At the r2SCAN with spin–orbit coupling level, hole carriers in BaSnGeO5 (C2/c) shows a Seebeck coefficient at 300 K (doping 1e+18 per cm³) of 708 μV/K, a Seebeck coefficient at 300 K (doping 1e+19 per cm³) of 510 μV/K, a Seebeck coefficient at 300 K (doping 1e+20 per cm³) of 312 μV/K and a Seebeck coefficient at 300 K (doping 1e+21 per cm³) of 118 μV/K.